Calculated properties

r2SCAN+SOC run on SrMgPtGa2 (space group Imm2), (100) surface, 4.4 Å film (remark: doubtful: it includes the strain energy of another functional's geometry) finished: surface energy = 0.88 J/m2
r2SCAN run on scheelite-type CaMoO4 (space group I41/a), Sc substituting for Ca, 1 in 8 finished: net spin moment of the cell = 1 μB, largest spin moment on one atom = 0.229 μB
PET-OMat-S (machine-learned potential) run on tetragonal Mg3AuZn2 intermetallic (space group No. 123) finished: bulk modulus = 59 GPa
MS-PBEl run on tetragonal Fe6CoPt intermetallic (space group No. 139), substitutional Ag on the Pt site (Ag_Pt), 1 in 4 finished: density of states within about 0.4 eV of the Fermi level = 0.552 states/eV per atom, spin polarisation near the Fermi level = -33.45 %, net spin moment of the cell = 73.51 μB, largest spin moment on one atom = 2.815 μB